DFT results

DFT (LDA) run on SnCdO2 [#99], at 4 gigapascals (remark: doubtful: it relaxed to a cell whose proportions differ from the given one's by over 8%) finished: V/N = 14.5 Å^3/atom
DFT-r2SCAN run on ScAuTi2O6 [#121] finished: V/N = 10.9 Å^3/atom